Task: estimate the DFT-r2SCAN result for TiWRe2 in R-3m.
Answer: formation energy -0.37 eV/atom

Q: What does DD-r2SCANH with spin-orbit coupling give for ordered Mg₀.₅Zn₀.₅O in P4̄m2, No. 115?
A: The excess of the least direct gap over the band gap by DD-r2SCANH is 0.00 eV.

Task: estimate the DFT-r2SCAN result for Ta4MoC4 in I4/m.
Answer: bulk modulus 292 GPa

Task: estimate the DFT-r2SCAN result for BiScS₃ (bismuth scandium sulfide) in Pnma, No. 62.
Answer: shear modulus 34 GPa and Young's modulus 87 GPa

Q: What does DFT-r2SCAN give for the ordered CsTa₀.₄Nb₀.₆O₂F₂ (010) surface in Pc, No. 7?
A: The surface energy is 0.32 J/m2.

Q: What does DFT-HSE06 give for Bi₃PTe₂Br₂ in R3m, No. 160?
A: The computed least direct gap is 1.04 eV.

Q: What does DFT-HSE06 give for ordered TaPtIn₀.₅Ga₀.₅ in P4̄m2, No. 115?
A: The computed band gap is 1.49 eV.

Task: estimate the DFT-HSE06 result for CsSiAsTe in P6₃mc, No. 186.
Answer: computed least direct gap 2.36 eV

Q: What does DFT-r2SCAN give for LiPd₂Te (lithium palladium telluride) in Fm3̄m, No. 225?
A: The density is 8.78 g/cm³, the energy above competing phases is 86 meV/atom, the cohesive energy is 3.52 eV/atom and the states at Fermi level is 0.37 per eV per atom.

Task: estimate the HSE06 with spin-orbit coupling result for BiScO3 in R3c.
Answer: excess of the least direct gap over the band gap with spin-orbit coupling in HSE06 0.06 eV, valley splitting of the valence edge in HSE06 19 meV and share of Rashba's pattern in the conduction edge's spins in HSE06 77 %

Task: estimate the DFT-PBEsol result for hexagonal ZnS (temperature: 300).
Answer: lattice thermal conductivity in its best direction at 300 K by the Boltzmann equation in PBEsol 41.29 W/(m K), mean lattice thermal conductivity with one isotope of each element at 300 K by the Boltzmann equation in PBEsol 43.88 W/(m K), share of the heat-carrying phonons' scattering that is by four-phonon collisions at 300 K by the Boltzmann equation in PBEsol 27.2 %, free path beyond which half of the heat is carried at 300 K by the Boltzmann equation in PBEsol 376.8 nm, lattice thermal conductivity along a at 300 K by the Boltzmann equation in PBEsol 37.82 W/(m K) and lattice thermal conductivity along b at 300 K by the Boltzmann equation in PBEsol 37.82 W/(m K)
In experiments on ZnS (wurtzite, P63mc), the thermal conductivity is 27 W/(m K) (in the basal plane).

Task: estimate the strained cells' levels (r2SCAN, without spin-orbit coupling) result for AuScS₂ (gold scandium sulfide) in R3̄m, No. 166 (temperature: 600, bands: hse06, carriers: holes, doping: 19).
Answer: holes' deformation potential 1.7 eV

Task: estimate the the Bethe-Salpeter equation for an X-ray absorption spectrum (on r2SCAN's bands) result for NF3·3HF in P1.
Answer: cross-section at the first peak of the N K edge by the Bethe-Salpeter equation 25.15 Mb

Q: What does PBEsol+U+V (U and V by linear response) give for CoIrSb₆ (cobalt iridium antimonide) in Pn3̄, No. 201 (element: Co)?
A: The largest moment of an atom by PBEsol+U+V is 0.00 μB.

Q: What does DFT-r2SCAN give for Zr5Zn4 in I4/mmm?
A: The root-mean-square Fermi velocity is 3.22 10⁵ m/s, the plasma frequency along a is 2.76 eV, the plasma frequency along b is 2.76 eV and the plasma frequency along c is 1.47 eV.

Q: What does DFT-PBEsol give for ordered TbGe₀.₅Si₀.₅H in Amm2, No. 38?
A: The bulk modulus is 94 GPa.

Q: What does DFT-r2SCAN give for RbAu₃S₂ (rubidium gold sulfide) in P3̄m1, No. 164?
A: The bulk modulus is 14 GPa.

Task: estimate the DFT-HSE06 result for Zn₃N₂ (zinc nitride) in C2/m, No. 12.
Answer: formation energy 0.10 eV/atom
Experiment gives Zn3N2 (cubic D5_3 type, Ia-3) a formation enthalpy of -0.046 eV/atom (298 K).

Task: estimate the DFT-HSE06 result for Ca₂Ge₃O₈ in C2/m, No. 12.
Answer: computed least direct gap 5.38 eV and computed band gap with spin-orbit coupling 5.06 eV

Q: What does DFT-PBEsol give for the LiCaPO₄ (101̄1) surface in P31c, No. 159?
A: The surface energy is 0.77 J/m2.

Task: estimate the r2SCAN+rVV10 result for Ca₂Bi₂Te₂S₃ in P3̄m1, No. 164.
Answer: shear modulus 22 GPa and Young's modulus 56 GPa

Task: estimate the DFT-r2SCAN result for the (101) face of RuP (ruthenium phosphide) in P1̄, No. 2 (remark: perhaps lowered by a distortion).
Answer: surface energy 1.52 J/m2

Task: estimate the DFT-r2SCAN result for CdAl₂SnSb₄ (cadmium aluminum tin antimonide) in I4̄, No. 82.
Answer: formation energy -0.17 eV/atom

Task: estimate the DFT-HSE06 result for ordered Ba₀.₅Ca₀.₅SnTeO₆ in P312, No. 149 (temperature: 300).
Answer: lattice thermal conductivity in its best direction at 300 K by the Boltzmann equation in HSE06 7.30 W/(m K), mean lattice thermal conductivity with one isotope of each element at 300 K by the Boltzmann equation in HSE06 5.71 W/(m K), share of the heat-carrying phonons' scattering that is by four-phonon collisions at 300 K by the Boltzmann equation in HSE06 5.6 %, free path beyond which half of the heat is carried at 300 K by the Boltzmann equation in HSE06 30.6 nm, lattice thermal conductivity along a at 300 K by the Boltzmann equation in HSE06 7.30 W/(m K) and lattice thermal conductivity along b at 300 K by the Boltzmann equation in HSE06 7.30 W/(m K)

Task: estimate the Boltzmann transport at a constant relaxation time (r2SCAN's bands fitted to HSE06's, with spin-orbit coupling) result for ZnSb₂ (zinc antimonide) in P4₁2₁2, No. 92 (temperature: 600, bands: hse06, doping: 19).
Answer: Seebeck coefficient with 10¹⁹ electrons per cm³ at 600 K from the bands alone -451 μV/K, conductivity mass with 10¹⁹ electrons per cm³ at 600 K 0.65 mₑ, complexity factor with 10¹⁹ electrons per cm³ at 600 K 4.1, peak power factor with electrons at 600 K for 10 fs 33.3 μW/(cm K²), peak power factor with electrons at 600 K for 10 fs along the best axis 44.6 μW/(cm K²) and ratio of the best axis's peak power factor with electrons at 600 K to the worst axis's at that doping 4.0

Q: What does DFT-HSE06 give for SbAsTe₃ in Pnma, No. 62?
A: The computed band gap is 0.81 eV.

Task: estimate the r2SCAN+rVV10 result for ordered MgTe₀.₅S₀.₅ in R3m, No. 160.
Answer: formation energy -1.27 eV/atom

Task: estimate the optB86b-vdW result for BiZn(OH)Te2·5H2O in Cm.
Answer: formation energy -0.90 eV/atom

Q: What does SCAN give for KBa₂CrMo₂O₉ in P3̄m1, No. 164?
A: The density is 6.21 g/cm³ and the states at Fermi level is 0.12 per eV per atom.

Q: What does r2SCANh give for Ba₂GeSb₂P₂ in I2₁2₁2₁, No. 24?
A: The volume is 31.8 Å³/atom.

Task: estimate the DFT-r2SCAN result for MgAlSiP₃ in C222, No. 21 (temperature: 300).
Answer: lattice thermal conductivity in its best direction at 300 K by the Boltzmann equation in r2SCAN 39.43 W/(m K), mean lattice thermal conductivity with one isotope of each element at 300 K by the Boltzmann equation in r2SCAN 35.39 W/(m K), share of the heat-carrying phonons' scattering that is by four-phonon collisions at 300 K by the Boltzmann equation in r2SCAN 6.6 %, free path beyond which half of the heat is carried at 300 K by the Boltzmann equation in r2SCAN 202.0 nm, lattice thermal conductivity along a at 300 K by the Boltzmann equation in r2SCAN 30.69 W/(m K) and lattice thermal conductivity along b at 300 K by the Boltzmann equation in r2SCAN 39.43 W/(m K)

Task: estimate the DFT-r2SCAN result for SnO in P63mc.
Answer: formation energy -0.97 eV/atom
Experiment gives SnO (P4/nmm) a formation enthalpy of -286.4 kJ/mol (298 K).